MgHgGe2As4 in I-4 by HSE06 hybrid DFT → maximum zone-centre phonon frequency ω_max of the modelled cell 297.2 cm^-1
AgFRaS in P4/nmm by DFT (PBEsol) → formation energy per atom -2.0 eV atom⁻¹
CH2ClF in P21, at 4 GPa by DD-PBE0 → calculated lowest direct bandgap 10.33 eV
Pt5Cu in Amm2 by HSE06 hybrid DFT → mean density of states in a window of roughly ±0.4 eV centred on E_F 1.071 states/eV per atom
RhSnSr in P4/nmm by rMS-RPBEl → formation energy per atom -0.6 eV atom⁻¹
CuHfMoTi in P4mm, on the lattice of HfTiMoPd by r2SCAN meta-GGA (remark: without LO-TO splitting) → highest phonon wavenumber at q = 0 (without LO–TO splitting) 255 cm^-1
AuKS2 in Pmmm by TPSS → average volume per atom 28 Å³ per atom
ZrAuAl in P-6m2 by r2SCAN meta-GGA (remark: without LO-TO splitting) → highest phonon wavenumber at q = 0 (without LO–TO splitting) 332 cm^-1
BaMnRhP2 in I-4m2 by MACE-MPA-0 (machine-learned potential) → lowest zone-center optical phonon frequency (negative if imaginary) 79.21 cm^-1
As2RhRuSr in I-4m2 by DFT (PBEsol) → elastic tensor component C33 88.99 GPa, elastic tensor component C44 24.84 GPa, direction-averaged Drude plasma frequency 3.565 eV, basal-plane Drude plasma energy ħω_p 3.682 eV, c-axis unscreened plasma energy 3.319 eV, bulk resistivity × MFP, directional mean 19.45 10⁻¹⁶ Ω m²
Ga2PtRh3 in P2/m, +3% biaxial strain in the (001) plane, other dimensions held by r2SCAN meta-GGA → mean density of states in a window of roughly ±0.2 eV centred on E_F 0.729 states/eV per atom, ΔE vs. the undeformed cell 35.64 meV per atom, direction-averaged in-plane stress σ_ip (positive for tension) 12.41 GPa
AsClSr2 in R-3m by DFT-LDA → hole effective mass (harmonic mean over directions) 0.513 m0
BaGaSr2 in P4mm by r2SCAN meta-GGA → in-plane ρλ product 27.45 10⁻¹⁶ Ω m², c-axis resistivity scaling figure of merit (ρ_0λ) 46.50 10⁻¹⁶ Ω m²
MgSnS2 in R-3m, at 2 GPa by DFT-LDA → average volume per atom 20 Å³ per atom
CuW4 in I4/mmm by rev-vdW-DF2 → average volume per atom 15 Å³ per atom
AlRh in Cmmm by r2SCAN meta-GGA → mean density of states in a window of roughly ±0.4 eV centred on E_F 0.314 states/eV per atom, direction-averaged Drude plasma frequency 4.994 eV, bulk resistivity × MFP, directional mean 17.38 10⁻¹⁶ Ω m²
AgIn5 in P4/mmm by PET-OMAD-S (machine-learned potential) → bulk modulus B 46 GPa
AlPtSi in F-43m by HSE06 hybrid DFT → mean density of states in a window of roughly ±0.2 eV centred on E_F 0.282 states/eV per atom, Fermi-surface average of v_F 10.66 10⁵ m/s
ScCuSe2 in P-3m1 by MACE-MPA-0+D3(BJ) (machine-learned potential) (remark: without LO-TO splitting) → highest phonon wavenumber at q = 0 (without LO–TO splitting) 250 cm^-1
Al6Sn5 in R-3c by DFT (PBEsol) → elastic tensor component C44 27.32 GPa, VRH Poisson's ratio 0.265, longitudinal wave velocity of the polycrystalline aggregate 4.552 km/s, transverse wave speed c_T in a polycrystalline solid 2.575 km/s, elastic-constant Debye temperature T_D 292.7 K
AuIn2LaO6 in P-1 by MACE-MPA-0 (machine-learned potential) → average volume per atom 14 Å³ per atom
KLaTe2 in R-3m by r2SCAN meta-GGA → lowest zone-center optical phonon frequency (negative if imaginary) 86.31 cm^-1, orientationally averaged electronic relative permittivity ε_r,∞ 5.573, long-wavelength refractive index n_∞ averaged over polarisation directions 2.361, extraordinary minus ordinary refractive index -0.352
ZrSn5O3 in P31m by DFT (PBEsol) (remark: doubtful) → mean density of states in a window of roughly ±0.2 eV centred on E_F 0.481 states/eV per atom
Nb2WMo in F-43m by DFT (PBEsol) → average volume per atom 16 Å³ per atom
Hg3S2Te in Imm2 by Stillinger-Weber (force field) → bulk modulus B 57 GPa
GaVZr in I4/mmm by HSE06 hybrid DFT → formation energy per atom -0.4 eV atom⁻¹
In4PAs3 in P-4m2 by HSE06 hybrid DFT → calculated band gap 0.6 eV
CuHfInSe3 in Cmcm by DFT (PBEsol) → average volume per atom 22 Å³ per atom
Ag2Cu2Se4Ti in I-42m by MACE-MPA-0 (machine-learned potential) → lowest zone-center optical phonon frequency (negative if imaginary) 44.40 cm^-1
AlRh2Ta in P4/mmm by DFT (PBEsol) → elastic tensor component C13 173.0 GPa, elastic tensor component C33 361.0 GPa, elastic tensor component C44 136.9 GPa, VRH Poisson's ratio 0.288, longitudinal wave velocity of the polycrystalline aggregate 5.723 km/s, transverse wave speed c_T in a polycrystalline solid 3.124 km/s
AlIn3O6 in R-3 by r2SCAN meta-GGA → formation energy per atom -2.2 eV atom⁻¹
PtS3Se3Sn2 in Cm, at 1 GPa by r2SCAN+rVV10 → lattice parameter a 19.07 Å, unit cell dimension b 3.694 Å, cell parameter along the c axis 5.736 Å, density 6.292 g/cm3, mean distance to the closest neighbouring atom 2.514 Å, minimum distance from Pt to its nearest neighbors 2.407 Å